DFT results

* SnTiTe4 (P3m1), keeping the ZrSnTe4 lattice: rVV10 mean density of states in a window of roughly ±0.2 eV centred on E_F 0.678 states/eV per atom
* LaZn4 (I4/mmm), on the lattice of LaAu4: DFT-PBEsol mean density of states in a window of roughly ±0.2 eV centred on E_F 0.343 states/eV per atom, intraband plasma frequency ω_p (isotropic average) 4.642 eV, ab-plane unscreened plasma frequency 4.573 eV, Drude ħω_p (c-axis component) 4.777 eV, ⟨ρλ⟩ (orientational average) 17.36 10⁻¹⁶ Ω m², bulk resistivity × MFP, basal plane 18.04 10⁻¹⁶ Ω m²
* Ru2MnTa (P4/mmm): DFT-r2SCAN mean density of states in a window of roughly ±0.2 eV centred on E_F 0.454 states/eV per atom, average Fermi velocity 3.763 10⁵ m/s, spin polarisation in the vicinity of the Fermi level 65.19 %, maximum spin magnetic moment on a single atom 3.783 μB
* Ga2ZnAuLa (I-4m2): r2SCAN+D3(BJ)-ATM mean density of states in a window of roughly ±0.2 eV centred on E_F 0.343 states/eV per atom
* ZnGa2In (Pmmm): DFT-PBEsol mean density of states in a window of roughly ±0.2 eV centred on E_F 0.365 states/eV per atom, average Fermi velocity 10.08 10⁵ m/s, G_VRH 11.71 GPa, polycrystalline Young's modulus (Hill) 32.88 GPa, intraband plasma frequency ω_p (isotropic average) 9.245 eV, ⟨ρλ⟩ (orientational average) 7.802 10⁻¹⁶ Ω m²
* Nb4Mo3Ir (Pmmm): DFT-HSE06 mean density of states in a window of roughly ±0.2 eV centred on E_F 0.484 states/eV per atom, G_VRH 94.12 GPa, polycrystalline Young's modulus (Hill) 250.6 GPa, polycrystalline Poisson's ratio ν (Hill average) 0.332, longitudinal acoustic velocity (polycrystalline average) 5.870 km/s, isotropic aggregate V_S 2.947 km/s
* SnGaZn4 (Pmmm): SG4 mean density of states in a window of roughly ±0.2 eV centred on E_F 0.323 states/eV per atom
* ZnHfMg (P4/nmm): HISS mean density of states in a window of roughly ±0.2 eV centred on E_F 0.422 states/eV per atom, G_VRH 51.91 GPa, polycrystalline Young's modulus (Hill) 124.7 GPa, single-crystal elastic constant C11 131.7 GPa, single-crystal elastic constant C12 29.05 GPa, single-crystal elastic constant C13 53.56 GPa
* SnZn2Sc2 (Cmmm): HSE03 mean density of states in a window of roughly ±0.2 eV centred on E_F 0.702 states/eV per atom
* PdCa4 (Pm-3m): DFT-PBEsol mean density of states in a window of roughly ±0.2 eV centred on E_F 0.686 states/eV per atom, G_VRH 14.32 GPa, polycrystalline Young's modulus (Hill) 36.58 GPa, single-crystal elastic constant C11 54.05 GPa, single-crystal elastic constant C12 14.05 GPa, single-crystal elastic constant C44 11.42 GPa
* NbWS2Se2 (P-6m2), keeping the WVS2Se2 lattice: HSE06+D3(BJ) mean density of states in a window of roughly ±0.2 eV centred on E_F 0.362 states/eV per atom
* Hf2AlSi2 (Immm), +1.6% biaxial strain in the (010) plane, other dimensions held: DFT (LDA) mean density of states in a window of roughly ±0.2 eV centred on E_F 0.428 states/eV per atom
* TaNb5In2 (I4/mmm): DFT-PBEsol mean density of states in a window of roughly ±0.2 eV centred on E_F 0.593 states/eV per atom, G_VRH 65.83 GPa, polycrystalline Young's modulus (Hill) 173.4 GPa, single-crystal elastic constant C11 271.6 GPa, single-crystal elastic constant C12 105.6 GPa, single-crystal elastic constant C13 119.6 GPa
* niobium indium carbide (R-3m): DFT-r2SCAN mean density of states in a window of roughly ±0.2 eV centred on E_F 0.463 states/eV per atom, average Fermi velocity 4.673 10⁵ m/s, intraband plasma frequency ω_p (isotropic average) 4.489 eV, ab-plane unscreened plasma frequency 4.441 eV, Drude ħω_p (c-axis component) 4.583 eV, ⟨ρλ⟩ (orientational average) 13.62 10⁻¹⁶ Ω m²
* RuPdNi2Ge2 (P4mm): DFT (LDA) mean density of states in a window of roughly ±0.2 eV centred on E_F 0.728 states/eV per atom
* ZnZr3 (I4/mmm): vdW-DF3-opt2 mean density of states in a window of roughly ±0.2 eV centred on E_F 0.713 states/eV per atom, average Fermi velocity 3.285 10⁵ m/s